Compound & Space group & Case & Functional & Remark & Result \\
\hline
amorphous indium-gallium oxide (1:1 In:Ga) & - & In atom (neighbours O at 2.08, 2.13, 2.13, 2.17 and 2.26 Å; nearest metal Ga at 3.02 Å; 2.52 Å from the defect) at an O vacancy (charge +1; the missing O was bonded to 3 In and 1 Ga; nearest metals In at 2.1 Å, In at 2.2 Å, In at 2.5 Å, Ga at 3.2 Å and Ga at 3.2 Å) & DFT (r2SCAN) & not checked against measurements; a learned potential made the glass; this method's Ga and In couplings were 30 to 70% too small in two measured radicals; the isotropic part lacks core polarization; this form is never the stable one in HSE06 & isotropic ¹¹⁵In hyperfine coupling 310 MHz; principal ¹¹⁵In hyperfine value (smallest in size) 299 MHz; principal ¹¹⁵In hyperfine value (middle in size) 300 MHz; principal ¹¹⁵In hyperfine value (largest in size) 330 MHz \\
monoclinic zirconia & P2_1/c & Al_{i} defect, in the lowest form on its migration path & hybrid DFT (HSE06) & not checked against measurements & lowest principal value of the elastic dipole (positive if it expands the crystal) (charge +3, Fermi level at the valence band top) -1.6 eV; middle principal value of the elastic dipole (positive if it expands the crystal) (charge +3, Fermi level at the valence band top) 11.7 eV; highest principal value of the elastic dipole (positive if it expands the crystal) (charge +3, Fermi level at the valence band top) 19.8 eV \\
the reaction cyclo[CH(O)CH2CH2CHCHCH]* → chd* + O* on W(110) & - & chd: 1,3-cyclohexadiene & r²SCAN+rVV10//rev-vdW-DF2 & the same calculation in rev-vdW-DF2 missed its lab check & activation barrier from the adsorbed reactant 0.31 eV \\
TaCl5 adsorbed on hydroxylated monoclinic HfO2(-111), with 2.3 terminal OH, 2.3 bridging OH and 2.3 H2O per nm² & - & coverage 0.76 per nm², intact & ωB97M-V//r²SCAN+rVV10 & not checked against measurements; a bond of the surface opens & adsorption energy (negative if bound) -2.78 eV \\
t-phase ZrO2 (space group P42/nmc) with 6.25 cation% Ce & - & clamped to the polar phase's (111) plane at +1% biaxial strain, in its own lowest orientation, one quasi-random Zr30Ce2O64 cell & r²SCAN+rVV10 & - & volume per cation site 34.37 Å³; mean in-plane stress (positive if tensile) 2.6 GPa \\
AlH2F adsorbed on Al-terminated RuAl(100) & - & - & detailed balance with unit sticking on r²SCAN+rVV10//rev-vdW-DF2 & the same calculation in rev-vdW-DF2 missed its lab check on binding energies & log10 of the desorption rate constant in s⁻¹ (200 °C) -10.0; log10 of the desorption rate constant in s⁻¹ (300 °C) -5.2; log10 of the desorption rate constant in s⁻¹ (400 °C) -1.9 \\
a-InGaZnO4 at a low density of 4.75 g/cm³ & - & O atom (neighbours In at 2.08 Å (which has 4 O), In at 2.10 Å (5 O), In at 2.23 Å (5 O), In at 2.56 Å (6 O)), defect-free, quenched sample 1, 1 eV broadening, energy scale calibrated to ZnO's measured peak & r²SCAN with half a core hole & not checked against measurements; a learned potential made the glass & peak cross-section of the O K-edge absorption (1st of 3 peaks) 1.27 Mb; peak cross-section of the O K-edge absorption (2nd of 3 peaks) 0.65 Mb; peak cross-section of the O K-edge absorption (3rd of 3 peaks) 0.73 Mb \\
cubic scandium trialuminide & Pm-3m & tungsten diffusing by the vacancy mechanism, on Al's site, paired with a vacancy of Al & optB86b-vdW on r²SCAN geometries & not checked against measurements & solute-vacancy binding energy (positive if they attract) 0.12 eV \\
amorphous multicomponent oxide with In, Ga and Zn cations in a mole ratio of 1:3:2 & - & O atom (bonded to 1 In and 3 Zn; 2.85 Å from the defect) at an O vacancy (charge +2; the missing O was bonded to 1 In, 1 Ga and 1 Zn; nearest metals In at 2.4 Å, Zn at 2.4 Å, Ga at 3.2 Å, Ga at 3.3 Å and In at 3.4 Å) & HSE06 on r²SCAN geometries & such values missed their lab check; a learned potential made the glass; includes a lasting rearrangement of the glass; the sign means little, as η is near 1 & quadrupole coupling C_Q of ¹⁷O -1.81 MHz \\
wurtzite Al0.75Sc0.25N with B on 8.33% of the cation sites & - & stress-free, one quasi-random Al32Sc12B4N48 cell & r²SCAN+rVV10 & - & volume per cation site 22.06 Å³; c/a ratio 1.546; mean internal parameter u 0.3853 \\
amorphous In-Ga-Zn oxide (In:Ga:Zn = 2:3:1) & - & O atom (bonded to 2 In and 2 Ga; 3.03 Å from the defect) at interstitial H (charge +1; as a hydroxyl; nearest metals In at 2.7 Å, In at 2.8 Å, In at 2.9 Å, In at 2.9 Å and In at 3.0 Å) & HSE06 on r²SCAN geometries & such values missed their lab check; a learned potential made the glass & quadrupole coupling C_Q of ¹⁷O 4.25 MHz \\
cubic gallium arsenide & F-43m & arsenic vacancy at an extrinsic (111) stacking fault, charge +1, relative to its site in the bulk on the polar fault's lower-energy side & HSE06 on r²SCAN geometries (VASP) & not checked against measurements; uncertain by about 0.005 eV from the potential step across the fault & site energy (1.2 Å from the fault's middle towards the cation face, in cubic stacking) -0.035 eV; site energy (2.0 Å from the fault's middle towards the anion face, in hexagonal stacking) -0.041 eV \\
the gas-phase oxidative addition Rh(C2H4)2(acac) + H2 → RhH2(C2H4)2(acac) & - & acac: acetylacetonate & r²SCAN-D4//ωB97X-D3(BJ) & the same calculation in ωB97M-V missed its lab check on activation energies & activation enthalpy at 298 K (from separated reactants, singlet path) 62.9 kJ/mol \\
4H-silicon carbide & - & Pt_{C} defect, 4H polytype, quasi-cubic (k) C site, neutral & DFT (r2SCAN) & - & displacement of Pt from the lattice site 0.49 Å \\
the gas-phase dissociative ionization e⁻ + Zn(OAc)2 → Zn(OAc)⁺ + OAc + 2 e⁻ & - & - & ωB97M-V//ωB97X-D3(BJ) & not checked against measurements & thermochemical threshold energy at 0 K 12.46 eV \\
reaction Zn(Me-amd)* → Zn* + Me-amd* on Ni(111) & - & Me-amd: N,N'-dimethylacetamidinate & r²SCAN+rVV10//rev-vdW-DF2 & the same calculation in rev-vdW-DF2 missed its lab check & activation barrier from the adsorbed reactant 0.13 eV \\
gaseous GaH2(SiMe3) & - & name: dihydrido(trimethylsilyl)gallium & ωB97X-D3(BJ) & - & Hirshfeld charge on the Ga atom 0.30 e; Hirshfeld charge on each lone H on the central Ga -0.14 e; Hirshfeld charge on the trimethylsilyl ligand -0.01 e \\
clean (111) surface of copper & - & reaction Hf(OtBu)4 → Hf(OtBu)3* + OtBu* (Hf(OtBu)4 = tetrakis(tert-butoxo)hafnium) at a full inhibitor layer of ethanol (bound by EtOH → C2H5O* + ½ H2; 4.7 per nm²), 1.48 nm² cell, gas at 10 Pa & transition-state theory on optB88-vdW//r²SCAN+rVV10 & not checked against measurements; the inhibitors move aside, over an unknown barrier; the product can fall back, so it assumes a further step that takes 1 s; with estimated vibrations & log10 of the net rate per site in s⁻¹, ignoring competing reactions (150 °C) -38.8; log10 of the net rate per site in s⁻¹, ignoring competing reactions (250 °C) -34.4; log10 of the net rate per site in s⁻¹, ignoring competing reactions (350 °C) -31.4 \\
gas-phase reaction ScEt3 → ScEt2 + Et & - & - & CCSD(T)//PBE0-D3(BJ) & not checked against measurements & bond dissociation enthalpy at 298 K 299.5 kJ/mol \\
Si(111), with one H on each top Si atom & - & etch step (*Si)GeI3 + I(g) → *Si• + GeI4(g) (I• breaking the last Ge-Si back bond, from the Ge side), 1.15 nm² cell & RPBE//r²SCAN+rVV10 & not checked against measurements; without the halogen atom's spin-orbit coupling & reaction energy (from the separated reactants to the separated products) -0.77 eV \\
Al in place of N in a stack of (001) monoclinic HfO2 between (111) TiN electrodes & - & in the electrode's outer plane at interface 1, at a site bonded to 6 Ti, 6.3×10¹³ per cm² & LAK & one site in one model; the defect moves or rebonds away from this site; not checked against measurements & formation energy at the electrode's Fermi level (against fcc Al and N2 molecules) 6.22 eV \\
wurtzite zinc oxide & - & N_{O} defect, in the growth that favours it most, with chemical potentials relative to the elements of -1.03 eV for N and -3.28 eV for O & r²SCAN with HSE06 band edges & not checked against measurements & formation energy with Fermi level at valence band top (charge +1) 1.69 eV; formation energy with Fermi level at valence band top (charge 0) 2.50 eV; formation energy with Fermi level at valence band top (charge -1) 4.07 eV; formation energy with Fermi level in mid gap 2.50 eV \\
tetragonal Zr2Ni2In & P4/mbm & - & DFT (r2SCAN) & - & lattice constant a 7.177 Å; lattice constant c 3.325 Å \\
pristine iridium (111) substrate & - & surface Ir atom (bonded to 9 Ir, and to Al of the adsorbate; level with the adsorbate-free surface's top heavy atom) beside intact adsorbed AlMeCl2, coverage 0.98 per nm² & r²SCAN+rVV10 & - & shortest bond length Ir-Ir 2.65 Å; longest bond length Ir-Ir 2.83 Å; bond length Ir-Al (to the adsorbate) 2.44 Å \\